Computed values

Formula; Symmetry; Case; Theory; Remark; Result
InNbTaC; #187; -; WC; -; density of states within about 0.2 eV of the Fermi level 0.428 states/eV per atom
germanium carbide; #187; -; LAK; -; "density of states within about 0.2 eV of the Fermi level 0.329 states/eV per atom; mean Fermi velocity 10.45 10⁵ m/s; energy relative to the R3m structure 1419 meV/atom"
Pd2AuSn; Fm-3m; -; PBEsol; -; "density of states within about 0.2 eV of the Fermi level 0.395 states/eV per atom; mean Fermi velocity 9.274 10⁵ m/s; elastic constant C11 165.8 GPa; elastic constant C12 166.7 GPa; elastic constant C44 63.49 GPa"
Ir2RhCu; Pmm2; on the lattice of Ir2RhPt; r2SCAN+SOC; -; "density of states within about 0.2 eV of the Fermi level 1.088 states/eV per atom; mean Fermi velocity 3.072 10⁵ m/s"
AlAgRbF6; #5; -; SOGGA; -; density of states within about 0.2 eV of the Fermi level 0.730 states/eV per atom
V6N2O; P-31m; -; HSE06; -; density of states within about 0.2 eV of the Fermi level 0.537 states/eV per atom
InPd6Zr; #123; -; SCAN; -; density of states within about 0.2 eV of the Fermi level 0.317 states/eV per atom
Ag3WNbTa; #6; -; PBEsol; -; "density of states within about 0.2 eV of the Fermi level 0.801 states/eV per atom; Drude plasma energy (mean over directions) 6.153 eV; resistivity times mean free path, ρλ (mean over directions) 7.498 10⁻¹⁶ Ω m²"
CuLa3; #123; -; HSE06; -; "density of states within about 0.2 eV of the Fermi level 1.116 states/eV per atom; mean Fermi velocity 3.408 10⁵ m/s"
BaPt2As; I-42d; -3% uniaxial strain along [110]; r2SCAN; doubtful; density of states within about 0.2 eV of the Fermi level 0.271 states/eV per atom
titanium monosulfide; #187; applied [1-100]–[0001] shear of +0.75%; r2SCAN; -; "density of states within about 0.2 eV of the Fermi level 0.163 states/eV per atom; mean Fermi velocity 2.415 10⁵ m/s; energy relative to the unstrained cell 0.376 meV/atom; shear stress 1.081 GPa"
NiAuIn4; P4/mmm; -; HSE06; -; "density of states within about 0.2 eV of the Fermi level 0.303 states/eV per atom; shear modulus (Hill average) 35.34 GPa; Young's modulus (Hill average) 92.60 GPa; elastic constant C11 125.2 GPa; elastic constant C12 57.39 GPa; elastic constant C13 61.92 GPa"
TaLaGe; #129; -; PBEsol; -; "density of states within about 0.2 eV of the Fermi level 0.693 states/eV per atom; shear modulus (Hill average) 25.64 GPa; Young's modulus (Hill average) 69.60 GPa; elastic constant C11 123.8 GPa; elastic constant C12 105.6 GPa; elastic constant C13 44.39 GPa"
Nb4N2SnS; #187; at the lattice parameters of Nb4B2SnS; TM; -; density of states within about 0.2 eV of the Fermi level 0.757 states/eV per atom
Au5Ge; #12; -; HSE06; doubtful: it relaxed to a cell whose proportions differ from the given one's by over 8%; density of states within about 0.2 eV of the Fermi level 0.267 states/eV per atom
AuPt5; #123; -; TPSS; -; density of states within about 0.2 eV of the Fermi level 1.437 states/eV per atom